{"formula": "Ti8NbVCo2", "sg": "I4/mmm", "case": "+3% biaxial strain in the (001) plane", "xc": "optB88-vdW", "D(E) averaged from about 0.4 eV below to about 0.4 eV above EF [states/eV per atom]": 1.593}
{"formula": "Ge3La2S6", "sg": "R3m", "xc": "r2SCAN+rVV10", "D(E) averaged from about 0.4 eV below to about 0.4 eV above EF [states/eV per atom]": 0.259}
{"formula": "ordered Si1.5Sn0.25Ge0.25C", "sg": "Cm", "xc": "optB88-vdW", "D(E) averaged from about 0.4 eV below to about 0.4 eV above EF [states/eV per atom]": 0.116}
{"formula": "Mg3Hf3NiPd5", "sg": "Cmm2", "case": "at 8 GPa", "xc": "rev-vdW-DF2", "D(E) averaged from about 0.4 eV below to about 0.4 eV above EF [states/eV per atom]": 0.597}
{"formula": "Ti2PdAl8", "sg": "P4/mmm", "xc": "vdW-DF3-opt2", "D(E) averaged from about 0.4 eV below to about 0.4 eV above EF [states/eV per atom]": 0.493}
{"formula": "ordered NbS1.25Se0.75", "sg": "P3m1", "xc": "GFN1-xTB (tight binding)", "D(E) averaged from about 0.4 eV below to about 0.4 eV above EF [states/eV per atom]": 1.092}
{"formula": "Ta2MoCu6Al3", "sg": "Cmmm", "xc": "DFT-LDA", "D(E) averaged from about 0.4 eV below to about 0.4 eV above EF [states/eV per atom]": 0.419}
{"formula": "ordered La3AsSe1.5S0.5", "sg": "C2", "xc": "HSEsol", "D(E) averaged from about 0.4 eV below to about 0.4 eV above EF [states/eV per atom]": 0.371}
{"formula": "CaGa2", "sg": "P63/mmc", "xc": "BLYP", "D(E) averaged from about 0.4 eV below to about 0.4 eV above EF [states/eV per atom]": 0.216}
{"formula": "ordered Mg0.75Cd0.125Zn0.125Se", "sg": "P4/mmm", "case": "on the lattice of Mg6CdZnS8", "xc": "r2SCAN meta-GGA", "remark": "doubtful", "D(E) averaged from about 0.4 eV below to about 0.4 eV above EF [states/eV per atom]": 0.037}
{"formula": "TiWCoPt", "sg": "Pmmm", "xc": "rev-vdW-DF2", "D(E) averaged from about 0.4 eV below to about 0.4 eV above EF [states/eV per atom]": 0.897}
{"formula": "Ti3TaNb2W3Al3", "sg": "Cmm2", "xc": "rev-vdW-DF2", "D(E) averaged from about 0.4 eV below to about 0.4 eV above EF [states/eV per atom]": 0.585}
{"formula": "Ti3ZnC2 MAX phase", "xc": "LAK", "D(E) averaged from about 0.4 eV below to about 0.4 eV above EF [states/eV per atom]": 0.404}
{"formula": "Ti2IrSi2", "sg": "Immm", "xc": "r2SCAN meta-GGA", "remark": "doubtful: the average over energy may be far from the value at the Fermi level itself, and can even change the other way", "D(E) averaged from about 0.4 eV below to about 0.4 eV above EF [states/eV per atom]": 0.693}
{"formula": "Hf5TiS6", "sg": "P-62m", "case": "+2% biaxial strain in the (0001) plane, other dimensions held", "xc": "HSE06 hybrid DFT", "D(E) averaged from about 0.4 eV below to about 0.4 eV above EF [states/eV per atom]": 0.089, "E_strain [meV/atom]": 14.23, "average of the two in-plane principal stresses (tension taken as positive) [GPa]": 6.544}
{"formula": "Zr6ScGa2P3", "sg": "C2/m", "xc": "DFT-LDA", "D(E) averaged from about 0.4 eV below to about 0.4 eV above EF [states/eV per atom]": 0.807}